{"compound": "SnGe₂C₂Si₇", "space_group": "#8", "method": "WC", "remark": "doubtful: it includes the strain energy of another functional's geometry", "ΔE_mix vs. Cm SnGe₄Si₇ and Cm SnC₄Si₇ [meV per atom]": 42.64}